Relaxed structures from a DFT study of F on O's site next to Y on Zr's site in HfZrO4 (Pc); polar orthorhombic phase, Hf and Zr in alternate (001) planes, on the O site with 1 Hf and 2 Zr at a mean 2.11 Å

They can include metastable forms, forms that only their symmetry keeps from distorting, and reference structures, such as a clean host or a free molecule. Many lattices were held, and may come from another functional. Learned potentials proposed many of the starting structures, and made any amorphous part.

A supercell with the defect (1 F, 24 Hf, 95 O, 1 Y and 23 Zr atoms, charge -1, net moment 1 μB), relaxed in HSE06:
144
Lattice="-5.2731 -10.1022 5.0861 -5.25 5.0511 -10.1482 5.2808 -5.0511 -10.1641" pbc="T T T"
Zr -0.117 -1.169 -17.773
O -1.385 -4.859 -16.504
O -1.389 0.192 -16.495
O -0.71 -2.195 -15.955
Hf -2.434 -6.209 -15.236
Hf 0.196 -3.863 -15.248
Hf -2.429 -1.175 -15.226
O -3.836 -5.205 -13.988
O -1.186 -4.8 -13.984
O -3.805 -0.17 -13.967
O -1.183 0.177 -13.959
F -4.614 -7.889 -13.463
O -1.898 -7.107 -13.481
O -4.546 -2.862 -13.422
O 0.723 -2.864 -13.443
O -1.92 -2.163 -13.415
Zr -0.162 -6.22 -12.718
Zr -2.78 -3.875 -12.696
Zr 2.474 -3.868 -12.706
Zr -0.142 -1.186 -12.684
Zr -2.768 1.187 -12.68
Y -2.68 -8.915 -12.632
Zr -5.559 -6.117 -12.585
O -4.049 -10.315 -11.368
O -3.994 -5.202 -11.379
O 1.241 -5.239 -11.42
O -1.377 -4.856 -11.417
O 3.871 -4.869 -11.434
O -4.021 -0.161 -11.41
O -1.394 0.184 -11.408
O -1.309 -9.997 -11.346
O -0.752 -7.284 -10.919
O -6.011 -7.243 -10.86
O 1.907 -2.856 -10.911
O -3.334 -2.828 -10.876
O -0.702 -2.19 -10.865
O -3.344 2.206 -10.864
O -3.403 -7.87 -10.754
O -5.936 -2.132 -10.819
Hf 0.192 -8.941 -10.158
Hf 2.817 -6.235 -10.158
Hf 0.189 -3.882 -10.159
Hf -2.438 -11.29 -10.136
Hf -5.067 -8.926 -10.118
Hf -2.449 -6.21 -10.144
Hf -5.046 -3.851 -10.116
Hf -2.438 -1.169 -10.147
Hf -5.072 1.184 -10.144
O -3.818 -10.281 -8.869
O -1.191 -9.916 -8.865
O -3.819 -5.228 -8.86
O 1.442 -5.235 -8.9
O -1.186 -4.872 -8.887
O 4.079 -4.87 -8.913
O -3.824 -0.177 -8.89
O -6.459 0.193 -8.884
O -1.191 0.183 -8.888
O -6.447 -4.869 -8.839
O 0.706 -7.917 -8.36
O 3.343 -7.222 -8.362
O 0.696 -2.889 -8.354
O -1.921 -12.287 -8.347
O -4.58 -7.942 -8.284
O -7.197 -7.229 -8.341
O -1.926 -7.219 -8.329
O -4.543 -2.864 -8.312
O -7.194 -2.169 -8.331
O -1.923 -2.178 -8.343
O -4.559 2.172 -8.331
Zr -0.148 -11.288 -7.61
Zr -2.778 -8.914 -7.599
Zr 2.481 -8.908 -7.623
Zr -5.422 -6.241 -7.577
Zr -0.153 -6.24 -7.603
Zr -8.034 -3.867 -7.596
Zr -2.777 -3.867 -7.588
Zr 2.481 -3.866 -7.624
Zr -5.421 -1.175 -7.607
Zr -0.145 -1.192 -7.616
Zr -2.778 1.178 -7.604
O 1.224 -10.276 -6.357
O -9.313 -5.237 -6.366
O -4.037 -10.284 -6.329
O -1.402 -9.933 -6.33
O -4.043 -5.236 -6.313
O 1.227 -5.237 -6.337
O -6.689 -4.871 -6.303
O -1.404 -4.872 -6.324
O -4.037 -0.188 -6.335
O -1.403 0.166 -6.34
O -0.716 -12.314 -5.815
O -3.34 -7.912 -5.772
O 1.914 -7.898 -5.81
O -5.991 -7.259 -5.778
O -0.713 -7.249 -5.791
O -3.34 -2.862 -5.776
O 1.903 -2.84 -5.822
O -5.982 -2.201 -5.809
O -0.718 -2.198 -5.791
O -3.342 2.183 -5.788
O -8.634 -2.865 -5.748
Hf 0.149 -14.047 -5.161
Hf -2.451 -11.296 -5.081
Hf -5.075 -8.935 -5.068
Hf 0.188 -8.936 -5.071
Hf -5.08 -3.877 -5.058
Hf 0.193 -3.879 -5.08
Hf -2.449 -1.176 -5.077
Hf -7.717 -6.225 -5.031
Hf -2.435 -6.239 -5.044
O -9.163 -5.238 -3.85
O -3.854 -10.327 -3.812
O -1.256 -9.852 -3.824
O -3.799 -5.228 -3.798
O -6.387 -4.945 -3.819
O -1.18 -4.866 -3.809
O -3.841 -0.182 -3.818
O -1.202 0.176 -3.819
O -1.927 -12.352 -3.362
O -4.554 -7.948 -3.267
O -4.572 -2.877 -3.26
O 0.705 -2.874 -3.28
O -1.936 -2.173 -3.271
O -7.206 -7.228 -3.239
O -1.925 -7.213 -3.234
Zr -0.156 -1.201 -2.56
Zr -2.79 -8.955 -2.523
Zr -5.387 -6.262 -2.506
Zr -0.152 -6.236 -2.519
Zr -2.782 -3.868 -2.532
O -4.036 -10.279 -1.253
O -4.013 -5.237 -1.254
O -1.403 -4.841 -1.256
O -1.362 -9.759 -1.144
O -3.364 -7.89 -0.702
O -5.995 -7.294 -0.708
O -3.363 -2.856 -0.711
O -0.723 -2.187 -0.726
Hf -2.447 -11.264 0.002
Hf -5.077 -8.93 0.02
Hf -2.445 -6.222 0.001
O -3.834 -10.28 1.264
O -3.838 -5.23 1.262
O -4.57 -7.934 1.829
